Simulation summary

Compound, Symmetry, Functional, Remark, Magnetization M [μB per atom]
GeSi3S8, P-4, r2SCAN+rVV10, -, 0.0
BiGaSn2, "I-42d, tetragonal", r2SCAN+rVV10, -, 0.0
Al4B12TiV, "P6/mmm, hexagonal", r2SCAN, -, 0.0
ordered Cs0.875Na0.125Pb, "Pa-3, cubic", r2SCAN+rVV10, -, 0.0
Fe4O5, "Cmcm, orthorhombic", r2SCAN+U, -, 0.0
Au3Cu3P12Si6Sn4, "R3m, rhombohedral", HSE06, -, 0.0
fergusonite NbO4Tb, -, r2SCAN, 4f moments left out, 0.0
InRhS3, "I41/amd, tetragonal", r2SCAN, -, 0.0
Cr3Nd2O12, "C2/c, monoclinic", r2SCAN+U, 4f moments left out, 0.0
B1 CHf, -, r2SCAN+rVV10, -, 0.0
β-Al2O5Ti, "Cmcm, orthorhombic", HSE06, -, 0.0
AlFe2S4, "Fd-3m, cubic", r2SCAN, the magnetic order is undecided, 0.0
C3N4Nb4Sc3, "R-3m, rhombohedral", PBEsol, -, 0.0
F5LuZn, "C2/c, monoclinic", r2SCAN, -, 0.0
HN2P, "P212121, orthorhombic", r2SCAN+rVV10, -, 0.0
Ag2AlO2, R-3m, r2SCAN, -, 0.0
H4LaNi, "Cmcm, orthorhombic", r2SCAN, -, 0.0
MoZn7, Fm-3m, r2SCAN, -, 0.0
Ir4LuSc3, "Im-3m, cubic", r2SCAN, -, 0.0
In4Se3, "Pmma, orthorhombic", r2SCAN, -, 0.0
Al2SeSn, "I-42d, tetragonal", r2SCAN, -, 0.0
IrTaO4, P-421m, r2SCAN, -, 0.0
Hf4Ir4Li6MgSn5, "I-4, tetragonal", r2SCAN, -, 0.0
HfN4Sc3, "Cmmm, orthorhombic", PBEsol, -, 0.0
In5S6, "P-3m1, trigonal", r2SCAN, -, 0.0
C15 V2Zr, "Fd-3m, cubic", PBEsol, -, 0.0
K3NaZnP14, P1, r2SCAN, -, 0.0
Ti2CS, P63/mmc, r2SCAN, -, 0.0
Mg2HgTe3, P3m1, r2SCAN+rVV10, -, 0.0
B2BaC16, "Cmmm, orthorhombic", r2SCAN, -, 0.0
Bi3K8O24Ta5, "R3, rhombohedral", HSE06, -, 0.0
PrMoO3, Pnma, r2SCAN+U, 4f moments left out, 0.0